First-principles data

formula	space group	system	method	remark	result
HfMgMnSe4	Imma, no. 74	Bi atom occupying a Mn lattice site, 1 in every 4 substituted	r2SCAN+rVV10	doubtful: the moment doesn't fit the electron count, so bands are partly filled on this k-mesh	net magnetic moment of the simulation cell (spin only) 5.335 Bohr magnetons; largest on-site spin moment 4.514 Bohr magnetons
C8Ta5VW2	Cm, no. 8	neutral C vacancy (next to 2 Ta, 2 V and 2 W), 48-atom supercell	HISS	-	density of electronic states g(E) within roughly 0.4 eV on either side of the Fermi level 0.275 states/eV per atom
MnNi3	P63/mmc, no. 194	(0001) facet, t_film = 4.0 Å	PBEsol+SOC	-	largest on-site spin moment 3.654 Bohr magnetons; maximum absolute m_orb over all atomic sites 0.031 Bohr magnetons
MnPd9Sc2	P4/mmm, no. 123	neutral O at an interstitial site, 24-site supercell, all Δμ = 0 relative to the elemental phases	PBEsol	-	formation enthalpy -0.68 eV
BaCaPtAl	R3m	K substituting for Ba, 1 in 7	HSE06	-	ΔE_sub 0.65 eV
AlAs3Ga4Sb2	Cm, no. 8	neutral native Al interstitial, 30-atom supercell	HSE06	-	calculated widest gap in the density of states around EF 0.361 eV; calculated occupied-unoccupied gap 0.000 eV
AlMg3Y3Zn2	-	(10-10) film, slab thickness of about 13 Å, surface indexed in the ordered cell	HSE06	doubtful: the cells may differ in a second way, such as a distortion that only some of them made, so their differences needn't come from the stated change	E_vac − EF 3.15 eV
Cd3Mg2S2Se3	Cm, no. 8	(010) facet, t_film = 6.3 Å	PBEsol	-	calculated energy gap 2.07 eV
LaSbO4 (lanthanum orthoantimonate)	C2/c, no. 15	(001) facet, t_film = 8.2 Å	PBEsol	-	specific surface energy 1.07 J m⁻²
Al3As6In4P	R3m, no. 160	Hg atom occupying an In lattice site (site 1 of 4), 1 in every 12 substituted	HSE06	doubtful	calculated widest gap in the density of states around EF 0.966 eV; net magnetic moment of the simulation cell (spin only) 0.000 Bohr magnetons; largest on-site spin moment 0.000 Bohr magnetons
AgGa7	Fm-3m	Si substituting for Ga (next to 12 Ga), 1 in 28	PBEsol	doubtful	density of electronic states g(E) within roughly 0.4 eV on either side of the Fermi level 0.400 states/eV per atom
Pt2SSe5Ta	Cm, no. 8	-	rVV10	-	E_f -0.43 eV per atom
AgInTi	P63/mmc, no. 194	(11-20) facet, t_film = 4.6 Å	PBEsol	-	E_vac − EF 4.45 eV
B2 CoTi	Pm-3m, no. 221	Lu atom occupying a Ti lattice site, 1 in every 16 substituted	PBEsol	doubtful: two programs disagree under PBEsol	net magnetic moment of the simulation cell (spin only) 10.53 Bohr magnetons
C2GaSbSc4	P-6m2, no. 187	neutral C vacancy, 32-site supercell, all Δμ = 0 relative to the elemental phases	PET-OMAD-S (machine-learned potential)	-	formation enthalpy 1.54 eV
GaNZr3	Cmcm, no. 63	C atom occupying a N lattice site, 1 in every 6 substituted	HSE06	-	density of electronic states g(E) within roughly 0.4 eV on either side of the Fermi level 0.436 states/eV per atom
AuIn2NiPd	P3m1, no. 156	(11-20) facet, t_film = 4.4 Å	HISS	-	calculated energy gap 0.00 eV
Fe2Se2Tl	I4/mmm, no. 139	(100) facet, t_film = 3.6 Å	PET-OMat-S (machine-learned potential)	-	specific surface energy 0.46 J m⁻²
Ga2SSe	Imm2, no. 44	-	r2SCAN+D3(BJ)	-	reciprocal of the direction-averaged inverse hole effective mass 0.409 m₀
Hf5NbN6	P-6m2	neutral H interstitial, 48-atom cell	r2SCAN	-	density of electronic states g(E) within roughly 0.4 eV on either side of the Fermi level 0.229 states/eV per atom
HfN2Sc	P4/mmm, no. 123	Bi atom occupying a Hf lattice site, 1 in every 8 substituted	HSE12s	-	density of electronic states g(E) within roughly 0.4 eV on either side of the Fermi level 0.179 states/eV per atom
BaPbTaNbO6	I4/mmm	-	r2SCAN	-	E_f -2.71 eV per atom
Cu2Sn3	R-3c	(0001) surface, 5.2 Å film	LDA	-	E_vac − EF 4.43 eV
Cu4PdSb	F-43m, no. 216	neutral antisite Sb on the Cu sublattice, 24-site supercell, all Δμ = 0 relative to the elemental phases	PBEsol	-	formation enthalpy 0.38 eV
GeSi9W5	I4mm, no. 107	-	PBEsol	-	second-order elastic constant C33 538.0 GPa; second-order elastic constant C44 206.0 GPa; Poisson's ratio νH in the Hill approximation 0.167
Heusler AlCu2Ti	-	Cd atom occupying an Al lattice site, 1 in every 8 substituted	PBEsol	-	density of electronic states g(E) within roughly 0.4 eV on either side of the Fermi level 0.438 states/eV per atom
IrMgNi2O6	R3, no. 146	neutral Ar at an interstitial site, 40-site supercell, all Δμ = 0 relative to the elemental phases	r2SCAN+rVV10	doubtful: it includes the strain energy of another functional's geometry	formation enthalpy 7.54 eV
In4Ga4SeSTe6	Pm	-	PET-MAD-S 1.6 (machine-learned potential)	-	bulk modulus K 38 GPa
SrZn2Al5	Immm	-	r2SCAN+D4+SOC	doubtful	density of electronic states g(E) within roughly 0.4 eV on either side of the Fermi level 0.252 states/eV per atom
AgAl3Cu	I4mm, no. 107	(110) facet, t_film = 11.9 Å	LDA	-	E_vac − EF 4.52 eV
Nb6WPt	I4/mmm	(100) surface, 9.2 Å film	HSE06	-	E_vac − EF 4.41 eV
HfZr3S6Se2	P2/m	Lu substituting for Zr (site 3 of 3), 1 in 6	MACE-MPA-0+D3(BJ) (machine-learned potential)	-	ΔE_sub -0.17 eV